Q: What does r2SCAN+rVV10 give for a ferroelectric Pca2_1 Hf0.5Zr0.5O2(001) film sandwiched between O-terminated IrO2(100) electrodes under short-circuit conditions (8 cation planes thick, ordered alloy, rutile IrO2 strained to fit the film, abrupt single-domain model, polarization counted from cubic fluorite, with 1 O added for each outermost cation at its top interface, polarized away from the top interface) (remark: not checked against measurements; the film became distorted at an interface; the reference film became distorted at an interface; includes any change in the interface's reconstruction)?
A: The energy change from the stoichiometric interface (relative to O2 at 0 K, uncorrected) is 0.58 eV per O added.